Simulation summary

Task: estimate the DFT (PBEsol) result for Mg2ScPd9 (R-3m, #166).
Answer: density of states within about 0.4 eV of the Fermi energy 0.654 states/eV per atom